[r2SCAN+rVV10] YMnB in P4/nmm, no. 129: ρ = 5.17 g/cc, formation energy ΔEcp relative to the most competing phases = 51 meV/atom, E_coh = 5.03 eV atom⁻¹, DOS at EF = 0.54 per eV per atom
[PBE] AlSiO2(PO4) in I222, no. 23: ρ = 1.72 g/cc, formation energy ΔEcp relative to the most competing phases = 56 meV/atom, E_coh = 5.98 eV atom⁻¹
[r2SCAN+rVV10] Cs3AuGe4 in Pmmn, no. 59: ρ = 5.18 g/cc, formation energy ΔEcp relative to the most competing phases = -50 meV/atom, E_coh = 3.14 eV atom⁻¹
[r2SCAN+rVV10] BaTe2O6 in Cmcm, no. 63: ρ = 6.22 g/cc, formation energy ΔEcp relative to the most competing phases = 111 meV/atom, E_coh = 4.35 eV atom⁻¹
[r2SCAN] RbZnBi in P6_3/mmc, no. 194: ρ = 5.51 g/cc, formation energy ΔEcp relative to the most competing phases = -49 meV/atom, E_coh = 1.88 eV atom⁻¹, DOS at EF = 0.017 per eV per atom
[r2SCAN] CsZn4SbP2 in R-3m, no. 166: ρ = 5.09 g/cc, formation energy ΔEcp relative to the most competing phases = 50 meV/atom, E_coh = 2.30 eV atom⁻¹, DOS at EF = 0.075 per eV per atom
[r2SCAN+U] Mg2Fe2O5 in P2_1/c, no. 14: ρ = 4.53 g/cc, formation energy ΔEcp relative to the most competing phases = 82 meV/atom
[r2SCAN+rVV10] CsPb2Br5 in P4/mbm, no. 127: ρ = 5.68 g/cc, formation energy ΔEcp relative to the most competing phases = 11 meV/atom, E_coh = 3.13 eV atom⁻¹
[r2SCAN] UOsSi in Pnma, no. 62: ρ = 14.05 g/cc, formation energy ΔEcp relative to the most competing phases = 52 meV/atom, E_coh = 6.61 eV atom⁻¹, DOS at EF = 0.76 per eV per atom
[r2SCAN+U+rVV10] cobalt oxyfluoride in Cm, no. 8: ρ = 4.59 g/cc, formation energy ΔEcp relative to the most competing phases = 262 meV/atom
[r2SCAN+U] tetragonal perovskite strontium chromite: ρ = 5.60 g/cc
[r2SCAN] NaNi2O4 in R-3m: ρ = 4.44 g/cc, formation energy ΔEcp relative to the most competing phases = 10 meV/atom, E_coh = 4.35 eV atom⁻¹
[r2SCAN] La4Ga9Ge in Amm2, no. 38: ρ = 6.66 g/cc, formation energy ΔEcp relative to the most competing phases = -2 meV/atom, E_coh = 3.98 eV atom⁻¹, DOS at EF = 0.27 per eV per atom
[PBE] double perovskite La2CoFeO6 in R-3, no. 148: ρ = 6.98 g/cc, formation energy ΔEcp relative to the most competing phases = -7 meV/atom, E_coh = 6.04 eV atom⁻¹
[r2SCAN] Sr2NiMnO6 in Fm-3m, no. 225: ρ = 5.82 g/cc, E_coh = 5.01 eV atom⁻¹, DOS at EF = 0.509 per eV per atom
[r2SCAN] NpAl2 in Fd-3m, no. 227: ρ = 7.97 g/cc, formation energy ΔEcp relative to the most competing phases = -95 meV/atom, E_coh = 4.29 eV atom⁻¹, DOS at EF = 0.56 per eV per atom [measured: density 8.189 g/cm³ (X-ray density)]